First-principles data

| Compound | System | Functional | Remark | Mean bond length of Cl bound to 1 cation (at the polarization's positive face) [Å] | Mean Bader charge of Cl bound to 1 cation (at the polarization's positive face) [e] | Mean bond length of Cl bound to 2 cations (at the polarization's positive face) [Å] | Mean Bader charge of Cl bound to 2 cations (at the polarization's positive face) [e] | Mean bond length of O bound to 3 cations (at the polarization's positive face) [Å] | Mean Bader charge of O bound to 3 cations (at the polarization's positive face) [e] |
|---|---|---|---|---|---|---|---|---|---|
| a free-standing (101) film of 8 cation layers cut from polar orthorhombic (Pca21) ZrO2 | polar axis c, with 1 × (O replaced by 2 Cl) on each face per 37 Å² cell, faces named by its polarization as cut | r2SCAN+rVV10 | not checked against measurements; the film left that phase as it relaxed, and what it became depends on the search | 2.38 | -0.64 | 2.71 | -0.70 | 2.10 | -1.30 |